Calculated properties

AuS2I in C2221 by PET-OMat-S+D3(BJ) (machine-learned potential) → lowest Γ-point phonon frequency excluding acoustic modes (imaginary reported as negative) 37.72 cm^-1
Cd2SnMg2Se5 in I4mm by r2SCAN meta-GGA → V/N 23.0 Å³ per atom